Relaxed structures from a DFT study of Be on Al's site next to Zr on Al's site in AlN (P63mc)

They can include metastable forms and reference structures, such as a clean host or a free molecule. Learned potentials proposed many of the starting structures, and made any amorphous part.

A periodic cell (Al148BeN150Zr, charge +1, net moment 1 μB), relaxed in HSE06:
300
Lattice="15.5237 0 0 -7.7618 13.4439 0 0 0 14.9044" pbc="T T T"
Al 0.032 1.853 0.003
Al 1.56 4.496 0
Al 10.855 4.489 -0.001
Al 3.095 7.157 0
Al 9.319 7.156 0
Al 7.791 9.804 0.002
Al -6.149 12.549 0.001
N -0.003 1.794 1.897
N 3.102 1.792 1.896
N 6.21 1.793 1.895
N 9.314 1.795 1.892
N 12.422 1.799 1.891
N -1.552 4.482 1.894
N 1.553 4.482 1.898
N 4.657 4.481 1.895
N 7.759 4.482 1.893
N 10.864 4.483 1.898
N -3.106 7.171 1.895
N 0 7.169 1.893
N 3.104 7.169 1.898
N 6.209 7.17 1.893
N 9.313 7.169 1.897
N -4.658 9.86 1.896
N -1.553 9.86 1.895
N 1.551 9.857 1.891
N 4.657 9.856 1.893
N 7.763 9.859 1.897
N -6.208 12.548 1.895
N -0.006 12.55 1.894
N -3.105 12.55 1.896
N 6.209 12.547 1.974
N 3.108 12.547 2.152
Al 1.556 0.899 2.49
Al 4.658 0.898 2.483
Al 7.76 0.898 2.482
Al 13.971 0.932 2.525
Al 10.864 0.956 2.5
Al 0.002 3.595 2.488
Al 3.106 3.586 2.484
Al 6.208 3.585 2.481
Al 9.308 3.59 2.479
Al 12.42 3.601 2.485
Al -1.553 6.277 2.48
Al 1.55 6.274 2.484
Al 4.656 6.271 2.483
Al 7.761 6.271 2.481
Al 10.867 6.276 2.485
Al -3.103 8.962 2.482
Al -0.004 8.958 2.477
Al 3.096 8.956 2.488
Al 6.212 8.952 2.487
Al 9.321 8.956 2.489
Al -4.648 11.65 2.487
Al 1.497 11.623 2.493
Al 7.797 11.635 2.52
Al -1.558 11.652 2.48
Al 4.681 11.599 2.554
N 1.549 0.895 4.386
N 4.656 0.897 4.379
N 7.761 0.897 4.378
N 10.87 0.902 4.396
N 13.971 0.902 4.404
N -0.001 3.584 4.384
N 3.104 3.585 4.38
N 6.209 3.586 4.378
N 9.313 3.585 4.377
N 12.419 3.584 4.381
N -1.553 6.274 4.377
N 1.551 6.274 4.38
N 4.657 6.274 4.379
N 7.761 6.274 4.378
N 10.866 6.274 4.381
N -3.106 8.963 4.379
N 0 8.963 4.376
N 3.106 8.963 4.384
N 6.209 8.964 4.385
N 9.313 8.963 4.384
N 1.549 11.65 4.391
N 4.661 11.642 4.425
N 7.767 11.649 4.401
N -4.658 11.652 4.383
N -1.553 11.652 4.378
Al 0.005 1.799 4.984
Al 3.107 1.794 4.968
Al 6.207 1.795 4.966
Al 9.305 1.798 4.972
Al 12.421 1.802 4.99
Al -1.552 4.486 4.969
Al 1.554 4.483 4.968
Al 4.657 4.481 4.966
Al 7.76 4.482 4.966
Al 10.864 4.483 4.966
Al -3.105 7.171 4.966
Al -0.002 7.17 4.966
Al 3.104 7.165 4.967
Al 6.21 7.165 4.968
Al 9.314 7.168 4.968
Al 4.656 9.842 4.994
Al -4.655 9.858 4.969
Al -1.553 9.859 4.964
Al 1.55 9.851 4.972
Al 7.764 9.853 4.983
Al -6.202 12.549 4.984
Al -3.104 12.549 4.967
Al 3.099 12.549 4.984
Al -0.009 12.553 4.97
Al 6.218 12.551 4.992
N -0.002 1.793 6.879
N 3.105 1.793 6.864
N 6.208 1.793 6.863
N 9.311 1.794 6.865
N 12.42 1.793 6.881
N -1.553 4.483 6.864
N 1.552 4.481 6.864
N 4.657 4.481 6.863
N 7.761 4.481 6.863
N 10.865 4.481 6.863
N -3.105 7.171 6.863
N -0.001 7.171 6.862
N 3.104 7.169 6.863
N 6.209 7.169 6.864
N 9.313 7.17 6.864
N -4.657 9.859 6.865
N -1.553 9.859 6.861
N 1.551 9.857 6.865
N 4.656 9.856 6.884
N 7.761 9.86 6.879
N -6.211 12.547 6.879
N -3.106 12.549 6.863
N -0.002 12.549 6.864
N 3.104 12.547 6.877
N 6.211 12.549 6.886
Al 3.105 3.586 7.45
Al 1.55 6.274 7.449
Al 10.866 6.275 7.449
Al -3.104 8.962 7.45
Al 1.545 11.649 7.45
Al -1.555 11.65 7.449
Al 1.557 0.899 7.455
Al 4.658 0.897 7.45
Al 7.758 0.898 7.451
Al 10.86 0.9 7.453
Al 13.972 0.897 7.47
Al 0 3.591 7.452
Al 6.209 3.585 7.45
Al 9.312 3.587 7.451
Al 12.417 3.593 7.453
Al -1.553 6.276 7.451
Al 4.656 6.272 7.45
Al 7.761 6.272 7.451
Al -0.004 8.961 7.45
Al 3.098 8.957 7.454
Al 6.211 8.955 7.457
Al 9.318 8.96 7.452
Al -4.653 11.649 7.453
Al 4.657 11.651 7.465
Al 7.762 11.651 7.469
N 1.556 0.899 9.35
N 4.657 0.897 9.348
N 7.76 0.897 9.348
N 10.86 0.9 9.345
N -0.002 3.591 9.347
N 3.104 3.586 9.347
N 6.209 3.585 9.348
N 9.312 3.586 9.348
N 12.417 3.591 9.348
N -1.554 6.276 9.348
N 1.549 6.275 9.345
N 4.656 6.273 9.348
N 7.761 6.272 9.349
N 10.866 6.275 9.346
N -3.105 8.963 9.347
N -0.003 8.962 9.347
N 3.098 8.959 9.348
N 9.317 8.96 9.348
N -4.654 11.65 9.349
N 1.545 11.648 9.343
N -1.554 11.65 9.345
N 13.97 0.893 9.379
N 6.209 8.956 9.35
N 4.658 11.652 9.373
N 7.757 11.653 9.378
Al 0.011 1.803 9.925
Al 3.11 1.796 9.935
Al 6.208 1.794 9.933
Al 9.308 1.796 9.934
Al 12.405 1.803 9.924
Al -1.554 4.486 9.934
Al 1.554 4.485 9.931
Al 4.657 4.481 9.933
Al 7.76 4.48 9.935
Al 10.862 4.485 9.932
Al -3.106 7.171 9.933
Al -0.002 7.171 9.934
Al 3.102 7.165 9.931
Al 6.209 7.163 9.937
Al 9.314 7.166 9.932
Al 4.652 9.843 9.923
Al 7.764 9.845 9.928
Al -4.655 9.857 9.933
Al -1.554 9.859 9.933
Al 1.546 9.857 9.931
Al -3.102 12.549 9.933
Al -0.006 12.548 9.93
Al -6.198 12.552 9.928
Al 3.087 12.553 9.917
Al 6.206 12.547 9.961
N 0.014 1.806 11.821
N 3.107 1.795 11.834
N 6.209 1.794 11.831
N 9.311 1.793 11.834
N 12.4 1.806 11.82
N -1.555 4.483 11.834
N 1.556 4.485 11.828
N 4.658 4.481 11.832
N 7.761 4.48 11.834
N 10.86 4.485 11.829
N -3.107 7.171 11.831
N -0.001 7.172 11.832
N 3.102 7.163 11.827
N 6.208 7.167 11.837
N 9.313 7.165 11.829
N 4.649 9.837 11.818
N 7.763 9.841 11.824
N -4.657 9.858 11.833
N -1.553 9.86 11.831
N 1.549 9.859 11.83
N -6.194 12.554 11.825
N -3.1 12.55 11.83
N -0.007 12.551 11.826
N 3.079 12.554 11.809
N 6.201 12.547 11.922
Al 1.559 0.902 12.413
Al 4.66 0.898 12.417
Al 7.757 0.897 12.417
Al 10.858 0.897 12.412
Al 13.969 0.958 12.36
Al 0.005 3.601 12.414
Al 3.106 3.588 12.417
Al 6.209 3.585 12.417
Al 9.312 3.584 12.42
Al 12.409 3.6 12.414
Al -1.554 6.279 12.418
Al 1.55 6.274 12.416
Al 4.654 6.27 12.417
Al 7.762 6.27 12.418
Al 10.866 6.274 12.416
Al 3.091 8.947 12.412
Al -3.102 8.962 12.417
Al -0.003 8.964 12.419
Al 6.205 8.956 12.413
Al 9.323 8.95 12.414
Al -4.642 11.65 12.415
Al 1.532 11.65 12.412
Al 4.593 11.618 12.357
Al 7.807 11.623 12.37
Al -1.551 11.652 12.419
N 10.874 0.809 14.324
N 1.547 0.896 14.318
N 4.658 0.897 14.316
N 7.759 0.898 14.313
N 13.969 1.053 14.266
N 0.01 3.616 14.312
N 3.104 3.587 14.316
N 6.209 3.585 14.315
N 9.319 3.566 14.32
N 12.401 3.603 14.313
N -1.552 6.28 14.315
N 1.549 6.275 14.313
N 4.654 6.274 14.316
N 7.761 6.272 14.318
N 10.867 6.273 14.315
N 3.078 8.933 14.308
N 9.332 8.94 14.313
N -3.098 8.963 14.315
N 0.007 8.975 14.317
N 6.195 8.983 14.32
N -4.626 11.647 14.314
N 4.444 11.604 14.265
N 7.871 11.584 14.276
N -1.535 11.655 14.316
N 1.585 11.688 14.315
Be 3.019 12.542 14.457
Zr 6.148 12.547 14.811
Al 3.112 1.797 14.902
Al 6.212 1.794 14.901
Al 9.325 1.754 14.894
Al 12.362 1.826 14.896
Al -1.557 4.491 14.899
Al 4.66 4.481 14.902
Al 7.763 4.472 14.899
Al -3.104 7.172 14.901
Al 0.002 7.179 14.899
Al 6.205 7.167 14.9
Al 4.593 9.825 14.898
Al -4.645 9.853 14.902
Al -1.547 9.863 14.9
Al 1.562 9.89 14.89
Al -3.081 12.55 14.902
Al 0.025 12.554 14.896

A periodic cell (Al148BeN150Zr), relaxed in HSE06:
300
Lattice="15.5237 0 0 -7.7618 13.4439 0 0 0 14.9044" pbc="T T T"
Al -1.546 4.496 -0.001
Al -0.008 7.157 0.001
Al 6.216 7.157 0.001
Al -6.192 12.552 0.002
Al -3.123 12.552 0.002
N 0 1.795 1.895
N 3.104 1.795 1.897
N 6.208 1.795 1.895
N 9.311 1.801 1.885
N 12.421 1.801 1.885
N -1.549 4.486 1.899
N 1.553 4.483 1.897
N 4.655 4.483 1.897
N 7.757 4.486 1.899
N 10.866 4.486 1.896
N -3.104 7.172 1.898
N 0 7.171 1.9
N 3.104 7.174 1.896
N 6.208 7.171 1.9
N 9.312 7.172 1.898
N -4.658 9.862 1.898
N -1.553 9.861 1.898
N 1.549 9.858 1.893
N 4.659 9.858 1.893
N 7.761 9.861 1.898
N -0.007 12.548 1.893
N 6.215 12.548 1.893
N -6.208 12.551 1.9
N -3.108 12.551 1.9
N 3.104 12.553 1.911
Al 1.552 0.9 2.484
Al 4.656 0.9 2.484
Al 7.761 0.902 2.479
Al 10.866 0.926 2.489
Al 13.971 0.902 2.48
Al 0 3.587 2.484
Al 3.104 3.587 2.484
Al 6.208 3.587 2.483
Al 9.312 3.594 2.481
Al 12.42 3.594 2.481
Al -1.554 6.276 2.487
Al 1.552 6.274 2.485
Al 4.656 6.274 2.485
Al 7.762 6.276 2.487
Al 10.866 6.277 2.483
Al -3.107 8.963 2.484
Al -0.006 8.96 2.489
Al 3.104 8.963 2.487
Al 6.214 8.96 2.489
Al 9.315 8.963 2.484
Al 1.535 11.646 2.494
Al 4.673 11.646 2.494
Al -4.658 11.653 2.488
Al -1.56 11.652 2.49
Al 7.768 11.652 2.49
N 1.551 0.899 4.382
N 4.657 0.899 4.382
N 7.763 0.896 4.379
N 10.866 0.9 4.379
N 13.969 0.896 4.379
N -0.001 3.586 4.381
N 3.104 3.587 4.382
N 6.209 3.586 4.381
N 9.314 3.586 4.379
N 12.418 3.586 4.379
N -1.553 6.275 4.384
N 1.552 6.275 4.382
N 4.656 6.275 4.382
N 7.761 6.275 4.384
N 10.866 6.275 4.381
N -3.105 8.964 4.381
N 0.001 8.965 4.385
N 3.104 8.968 4.385
N 6.207 8.965 4.385
N 9.313 8.964 4.381
N -4.658 11.653 4.384
N -1.552 11.654 4.386
N 1.55 11.653 4.383
N 4.658 11.653 4.383
N 7.76 11.654 4.386
Al -0.002 1.794 4.969
Al 3.104 1.794 4.97
Al 6.21 1.794 4.969
Al 9.313 1.796 4.972
Al 12.418 1.796 4.972
Al -1.554 4.481 4.969
Al 1.551 4.482 4.969
Al 4.657 4.482 4.969
Al 7.762 4.481 4.969
Al 10.866 4.482 4.969
Al -3.106 7.171 4.969
Al -0.001 7.17 4.97
Al 3.104 7.171 4.969
Al 6.209 7.17 4.97
Al 9.314 7.171 4.969
Al -4.658 9.86 4.969
Al -1.554 9.86 4.97
Al 1.551 9.862 4.979
Al 4.657 9.862 4.979
Al 7.762 9.86 4.97
Al -6.21 12.551 4.97
Al -3.106 12.551 4.97
Al 0 12.552 4.978
Al 3.104 12.551 4.97
Al 6.208 12.552 4.978
N -0.004 1.792 6.866
N 3.104 1.793 6.867
N 6.212 1.792 6.865
N 9.317 1.792 6.864
N 12.415 1.792 6.864
N -1.555 4.48 6.866
N 1.551 4.481 6.866
N 4.657 4.481 6.866
N 7.763 4.48 6.866
N 10.866 4.48 6.865
N -3.106 7.171 6.865
N -0.001 7.17 6.866
N 3.104 7.171 6.865
N 6.209 7.17 6.866
N 9.314 7.171 6.865
N -4.658 9.86 6.865
N -1.554 9.86 6.865
N 1.552 9.866 6.877
N 4.656 9.866 6.877
N 7.762 9.86 6.865
N 0.005 12.549 6.877
N 3.104 12.548 6.865
N 6.203 12.549 6.877
N -6.211 12.55 6.866
N -3.105 12.55 6.866
Al 1.55 0.899 7.454
Al 4.658 0.899 7.454
Al 7.767 0.903 7.461
Al 10.866 0.894 7.466
Al 13.965 0.903 7.461
Al -0.003 3.585 7.454
Al 3.104 3.586 7.453
Al 6.211 3.585 7.454
Al 9.316 3.581 7.459
Al 12.416 3.581 7.459
Al -1.555 6.272 7.452
Al 1.551 6.273 7.453
Al 4.657 6.273 7.452
Al 7.763 6.272 7.452
Al 10.866 6.272 7.453
Al -3.106 8.962 7.452
Al -0.003 8.963 7.453
Al 3.104 8.962 7.454
Al 6.211 8.963 7.453
Al 9.314 8.962 7.452
Al -4.658 11.653 7.451
Al -1.553 11.652 7.451
Al 1.561 11.66 7.477
Al 4.648 11.66 7.477
Al 7.761 11.652 7.451
N -1.555 6.271 9.348
N 1.551 6.272 9.35
N 4.657 6.272 9.349
N 7.763 6.271 9.348
N 10.866 6.273 9.348
N -3.106 8.962 9.349
N -0.004 8.961 9.348
N 3.104 8.957 9.348
N 6.212 8.961 9.348
N 9.314 8.962 9.349
N -4.658 11.652 9.347
N -1.556 11.65 9.346
N 7.764 11.65 9.346
N 1.549 0.899 9.351
N 4.659 0.899 9.351
N 7.768 0.903 9.354
N 10.866 0.887 9.353
N 13.964 0.903 9.354
N -0.002 3.585 9.35
N 3.104 3.586 9.351
N 6.21 3.585 9.35
N 9.317 3.579 9.353
N 12.415 3.579 9.353
N 1.563 11.661 9.386
N 4.645 11.661 9.386
Al -0.008 1.794 9.942
Al 3.104 1.793 9.937
Al 6.216 1.794 9.942
Al -1.559 4.475 9.938
Al 1.55 4.479 9.936
Al 4.659 4.479 9.936
Al 7.767 4.475 9.938
Al 10.866 4.479 9.94
Al -3.107 7.168 9.935
Al -0.004 7.165 9.933
Al 3.104 7.165 9.936
Al 6.212 7.166 9.933
Al 9.315 7.168 9.935
Al -4.658 9.859 9.934
Al -1.555 9.859 9.934
Al 1.551 9.852 9.928
Al 4.657 9.852 9.928
Al 7.763 9.859 9.934
Al -6.208 12.55 9.933
Al -3.107 12.55 9.933
Al -0.01 12.557 9.929
Al 6.218 12.557 9.929
Al 9.333 1.786 9.976
Al 12.399 1.786 9.976
Al 3.104 12.579 10.029
N -0.012 1.79 11.839
N 3.104 1.792 11.835
N 6.221 1.79 11.839
N -1.56 4.475 11.833
N 1.55 4.478 11.835
N 4.658 4.478 11.835
N 7.768 4.475 11.833
N 10.866 4.489 11.833
N -3.106 7.171 11.832
N -0.005 7.161 11.83
N 3.104 7.165 11.835
N 6.213 7.161 11.83
N 9.314 7.171 11.832
N 1.546 9.839 11.821
N 4.662 9.839 11.821
N -4.658 9.86 11.832
N -1.556 9.858 11.832
N 7.764 9.858 11.832
N -6.204 12.55 11.828
N -3.112 12.55 11.828
N -0.027 12.552 11.819
N 6.235 12.552 11.819
N 9.362 1.773 11.854
N 12.37 1.773 11.854
N 3.104 12.577 11.974
Al 1.545 0.898 12.417
Al 4.663 0.898 12.417
Al 7.804 0.903 12.409
Al 13.928 0.903 12.41
Be 10.866 1 12.405
Al -0.009 3.583 12.417
Al 3.104 3.584 12.418
Al 6.217 3.583 12.417
Al 9.33 3.56 12.412
Al 12.402 3.56 12.412
Al -1.559 6.265 12.416
Al 1.549 6.27 12.417
Al 4.659 6.27 12.417
Al 7.768 6.265 12.416
Al 10.866 6.272 12.418
Al -3.108 8.961 12.418
Al -0.011 8.951 12.413
Al 3.104 8.959 12.41
Al 6.219 8.951 12.413
Al 9.316 8.961 12.418
Al 1.508 11.639 12.353
Al 4.7 11.639 12.353
Al -4.658 11.653 12.416
Al -1.567 11.653 12.413
Al 7.775 11.653 12.413
N 10.866 1.085 14.239
N 1.553 0.898 14.318
N 4.655 0.898 14.318
N 7.765 0.894 14.32
N 13.967 0.894 14.321
N 0 3.589 14.318
N 3.104 3.587 14.317
N 6.208 3.589 14.318
N 9.3 3.63 14.315
N 12.431 3.63 14.315
N -1.555 6.278 14.315
N 1.551 6.275 14.318
N 4.657 6.275 14.318
N 7.763 6.278 14.315
N 10.866 6.286 14.317
N -0.025 8.936 14.313
N 6.233 8.936 14.313
N -3.111 8.961 14.317
N 3.104 8.971 14.316
N 9.319 8.961 14.317
N -1.594 11.645 14.313
N 1.394 11.57 14.263
N 4.814 11.57 14.263
N 7.802 11.645 14.313
N -4.658 11.65 14.316
Zr 3.104 12.59 14.704
Al 0.002 1.797 14.899
Al 3.104 1.796 14.902
Al 6.207 1.797 14.899
Al 9.293 1.857 14.88
Al 12.438 1.857 14.88
Al 1.553 4.481 14.903
Al 4.655 4.481 14.903
Al 7.754 4.496 14.903
Al 10.866 4.497 14.898
Al -3.106 7.172 14.902
Al 3.104 7.166 14.902
Al 9.314 7.172 14.902
Al 1.515 9.807 14.902
Al 4.693 9.807 14.902
Al -4.658 9.859 14.903
Al -1.565 9.854 14.901
Al 7.773 9.854 14.901
Al -0.076 12.55 14.903
Al 6.284 12.55 14.903

A periodic cell (Al148BeN150Zr, charge -1, net moment 1 μB), relaxed in HSE06:
300
Lattice="15.5237 0 0 -7.7618 13.4439 0 0 0 14.9044" pbc="T T T"
Al 0 1.792 0.001
Al 3.106 1.791 0.001
Al 6.209 1.792 0.002
Al 9.313 1.794 0.001
Al 12.418 1.792 0.001
Al -1.551 4.481 0.001
Al 1.552 4.481 0.001
Al 4.659 4.481 0.001
Al 7.762 4.485 -0.001
Al 10.867 4.482 0.001
Al -3.103 7.169 0.001
Al 0.001 7.169 0.001
Al 3.105 7.169 0
Al 6.211 7.175 0.001
Al 9.317 7.171 -0.001
Al -4.657 9.855 -0.001
Al -1.553 9.858 0.001
Al 1.552 9.859 0.001
Al 4.662 9.855 0.002
Al -6.213 12.543 0.001
Al -3.108 12.545 -0.001
Al -0.002 12.548 0.001
Al 3.105 12.547 -0.001
Al 6.215 12.545 0.002
N 0 1.794 1.896
N 3.106 1.792 1.898
N 6.208 1.793 1.9
N 9.312 1.794 1.899
N 12.417 1.793 1.898
N -1.552 4.481 1.898
N 1.552 4.481 1.898
N 4.658 4.48 1.898
N 7.762 4.483 1.896
N 10.865 4.482 1.898
N -3.104 7.169 1.897
N 0 7.169 1.898
N 3.103 7.169 1.896
N 6.211 7.174 1.904
N 9.316 7.172 1.895
N -4.659 9.856 1.895
N -1.554 9.859 1.898
N 1.55 9.86 1.898
N 4.66 9.856 1.904
N 7.761 9.859 1.884
N -6.212 12.543 1.904
N -3.106 12.547 1.896
N -0.002 12.548 1.899
N 3.101 12.549 1.895
N 6.213 12.546 1.904
Al 1.551 0.894 2.481
Al 4.656 0.893 2.486
Al 7.76 0.897 2.487
Al 10.865 0.897 2.484
Al 13.971 0.897 2.481
Al 0 3.585 2.486
Al 3.105 3.584 2.484
Al 6.212 3.587 2.486
Al 9.313 3.588 2.486
Al 12.417 3.587 2.485
Al -1.554 6.275 2.487
Al 1.552 6.274 2.486
Al 4.658 6.275 2.481
Al 7.768 6.277 2.487
Al 10.864 6.278 2.488
Al -3.11 8.962 2.488
Al -0.003 8.963 2.485
Al 3.104 8.962 2.481
Al 6.222 8.969 2.499
Al 9.307 8.967 2.492
Al -4.657 11.644 2.487
Al 7.762 11.637 2.5
Al -1.556 11.65 2.486
Al 1.55 11.652 2.484
Al 4.655 11.652 2.479
N 1.551 0.9 4.374
N 4.657 0.893 4.383
N 7.76 0.897 4.383
N 10.863 0.899 4.381
N 13.97 0.902 4.375
N 0 3.585 4.382
N 3.104 3.585 4.379
N 6.212 3.586 4.383
N 9.313 3.587 4.382
N 12.417 3.588 4.38
N -1.552 6.273 4.382
N 1.551 6.273 4.382
N 4.653 6.272 4.374
N 7.769 6.276 4.378
N 10.866 6.278 4.38
N -3.109 8.96 4.38
N -0.004 8.962 4.38
N 3.098 8.961 4.374
N 6.222 8.971 4.408
N 9.302 8.969 4.381
N -4.656 11.643 4.379
N 7.761 11.636 4.408
N -1.555 11.651 4.382
N 1.548 11.653 4.381
N 4.648 11.656 4.37
Al 0 1.791 4.968
Al 3.104 1.792 4.967
Al 6.207 1.793 4.971
Al 9.312 1.797 4.97
Al 12.416 1.796 4.966
Al -1.554 4.482 4.97
Al 1.552 4.481 4.969
Al 4.657 4.482 4.967
Al 7.765 4.491 4.975
Al 10.864 4.49 4.971
Al -3.108 7.171 4.974
Al -0.002 7.17 4.97
Al 3.105 7.171 4.968
Al 6.213 7.163 4.958
Al 9.318 7.19 5
Al -4.673 9.846 5
Al -1.562 9.856 4.971
Al 1.547 9.859 4.966
Al 4.65 9.864 4.955
Al -6.202 12.548 4.959
Al -3.112 12.54 4.975
Al -0.005 12.547 4.97
Al 3.1 12.55 4.968
Al 6.201 12.55 4.956
Al 7.784 9.846 5.075
N 6.201 7.144 6.841
N 4.625 9.87 6.839
N -6.192 12.567 6.841
N 6.183 12.569 6.839
N -0.001 1.793 6.866
N 3.108 1.797 6.861
N 6.206 1.794 6.868
N 9.309 1.798 6.867
N 12.41 1.801 6.861
N -1.551 4.48 6.866
N 1.553 4.48 6.866
N 4.655 4.476 6.861
N 7.764 4.495 6.872
N 10.865 4.487 6.864
N -3.097 7.165 6.867
N 0.001 7.169 6.866
N 3.104 7.17 6.866
N 9.329 7.209 6.87
N -4.684 9.826 6.87
N -1.559 9.857 6.864
N 1.54 9.862 6.861
N -3.116 12.538 6.872
N -0.008 12.549 6.867
N 3.095 12.553 6.866
N 7.77 9.854 7.011
Al 7.789 6.318 7.444
Al 10.854 6.297 7.45
Al 6.159 8.929 7.409
Be 9.452 8.883 7.448
Al -3.131 8.961 7.45
Al -4.683 11.605 7.444
Al 4.653 11.653 7.444
Al 7.765 11.712 7.409
Al 1.559 0.9 7.453
Al 4.652 0.889 7.451
Al 7.758 0.898 7.452
Al 10.862 0.902 7.451
Al 13.962 0.906 7.451
Al 0 3.585 7.454
Al 3.106 3.584 7.452
Al 6.213 3.593 7.451
Al 9.314 3.596 7.451
Al 12.413 3.593 7.451
Al -1.553 6.274 7.454
Al 1.552 6.273 7.454
Al 4.656 6.265 7.453
Al -0.01 8.963 7.451
Al 3.091 8.965 7.451
Al -1.563 11.646 7.451
Al 1.545 11.652 7.451
N 9.572 8.814 9.227
N 1.572 0.936 9.349
N 13.947 0.941 9.347
N 12.422 3.583 9.35
N 4.633 6.236 9.349
N 5.991 8.855 9.278
N 0.003 8.96 9.35
N 3.053 8.961 9.347
N 4.652 11.654 9.349
N 7.746 11.894 9.279
N 4.658 0.897 9.352
N 7.76 0.897 9.35
N 10.86 0.9 9.352
N 0.002 3.588 9.351
N 3.105 3.585 9.35
N 6.21 3.583 9.351
N 9.313 3.584 9.353
N 10.906 6.224 9.351
N -1.54 6.266 9.352
N 1.55 6.27 9.351
N 7.761 6.284 9.351
N -3.042 8.953 9.351
N -4.667 11.647 9.352
N -1.552 11.653 9.353
N 1.546 11.655 9.352
Zr 7.868 9.797 9.589
Al 0 1.795 9.932
Al 3.113 1.803 9.941
Al 6.209 1.792 9.935
Al 9.308 1.794 9.936
Al 12.407 1.806 9.94
Al -1.551 4.479 9.935
Al 1.554 4.48 9.936
Al 4.652 4.468 9.941
Al 7.761 4.488 9.931
Al 10.876 4.463 9.939
Al 6.174 7.14 9.942
Al 9.365 7.117 9.922
Al -3.093 7.163 9.93
Al 0.003 7.169 9.935
Al 3.102 7.168 9.932
Al -4.586 9.841 9.922
Al -1.532 9.859 9.939
Al 1.535 9.862 9.94
Al 4.596 9.851 9.939
Al -3.111 12.545 9.931
Al -6.201 12.593 9.942
Al -0.005 12.551 9.936
Al 3.099 12.55 9.935
Al 6.186 12.604 9.939
N 0 1.792 11.835
N 3.108 1.795 11.84
N 6.209 1.792 11.835
N 9.312 1.792 11.836
N 12.416 1.793 11.84
N -1.551 4.478 11.836
N 1.554 4.48 11.836
N 4.656 4.477 11.84
N 7.762 4.481 11.833
N 10.87 4.472 11.84
N -3.098 7.166 11.834
N 0.003 7.17 11.836
N 3.105 7.17 11.835
N 6.203 7.159 11.837
N 9.328 7.157 11.83
N -4.64 9.853 11.829
N -1.543 9.86 11.84
N 1.551 9.861 11.84
N 4.65 9.86 11.836
N -3.104 12.547 11.833
N -0.001 12.549 11.836
N 3.103 12.548 11.835
N -6.203 12.558 11.837
N 6.205 12.553 11.837
N 7.774 9.852 11.876
Al 1.553 0.897 12.425
Al 4.657 0.894 12.42
Al 7.761 0.897 12.421
Al 10.865 0.896 12.421
Al 13.972 0.895 12.424
Al 0.001 3.583 12.419
Al 3.105 3.584 12.425
Al 6.211 3.585 12.42
Al 9.313 3.585 12.42
Al 12.421 3.583 12.425
Al -1.549 6.272 12.42
Al 1.554 6.273 12.419
Al 4.656 6.272 12.425
Al 7.766 6.279 12.413
Al 10.873 6.269 12.42
Al -3.098 8.958 12.42
Al 0.002 8.961 12.425
Al 3.105 8.962 12.424
Al 6.225 8.962 12.402
Al 9.317 8.96 12.413
Al -4.66 11.644 12.413
Al 4.66 11.65 12.421
Al 7.769 11.638 12.402
Al -1.554 11.651 12.42
Al 1.551 11.652 12.421
N 1.553 0.897 14.324
N 4.658 0.895 14.319
N 7.761 0.896 14.32
N 10.865 0.897 14.32
N 13.97 0.897 14.323
N 0.001 3.585 14.318
N 3.105 3.585 14.322
N 6.211 3.584 14.319
N 9.314 3.585 14.319
N 12.42 3.584 14.323
N -1.55 6.272 14.319
N 1.553 6.273 14.318
N 4.656 6.272 14.324
N 7.763 6.275 14.316
N 10.871 6.27 14.319
N -3.1 8.96 14.319
N 0.001 8.961 14.323
N 3.103 8.962 14.323
N 6.202 8.959 14.315
N 9.324 8.957 14.318
N -4.658 11.649 14.316
N -1.553 11.651 14.319
N 1.551 11.652 14.32
N 4.657 11.651 14.323
N 7.761 11.659 14.316
Al 7.763 9.858 14.882
